| Compound | Space group | Functional | Result |
|---|---|---|---|
| SrInIrO6 | P-31c, #163 | r2SCAN | quadrupole coupling size (In) 111 MHz; highest NQR line (In) 18.4 MHz; field gradient Vzz (O) 5.83 ×10²¹ V/m²; field gradient's asymmetry (O) 0.37; quadrupole coupling size (O) 3.61 MHz; highest NQR line (O) 1.06 MHz |
| C8H21Cl2NOPdS2 | P-1, #2 | r2SCAN+rVV10 | quadrupole coupling size (O) 8.87 MHz; highest NQR line (O) 2.43 MHz |